DFT results

DFT (PBE) predicts that TiHfB2 (No. 26) has an electronic density of states near the Fermi level (within about 0.2 eV) of 0.498 states/eV per atom.
DFT (PBE) gives V2TiZrSi4 (No. 25) an electronic density of states near the Fermi level (within about 0.2 eV) of 0.594 states/eV per atom.
PW91 gives In2CuAg5 (No. 25) an electronic density of states near the Fermi level (within about 0.2 eV) of 0.339 states/eV per atom.
DFT (PBE) gives a 2D sheet of WTe2 an electronic density of states near the Fermi level (within about 0.2 eV) of 0.157 states/eV per atom.
rev-vdW-DF2 predicts that SnSeTe (No. 160) has an electronic density of states near the Fermi level (within about 0.2 eV) of 0.675 states/eV per atom and a mean Fermi velocity ⟨v_F⟩ of 6.217 10⁵ m/s.
DFT (PBEsol) gives NbAl3 (I4/mmm) (on the lattice of MoAl3) an electronic density of states near the Fermi level (within about 0.2 eV) of 0.123 states/eV per atom.
r2SCAN meta-GGA gives NiPdGe2 (No. 11) an electronic density of states near the Fermi level (within about 0.2 eV) of 0.308 states/eV per atom.
DFT (PBEsol) predicts that WCO4 (No. 216) (at 1.5 GPa) has an electronic density of states near the Fermi level (within about 0.2 eV) of 0.600 states/eV per atom.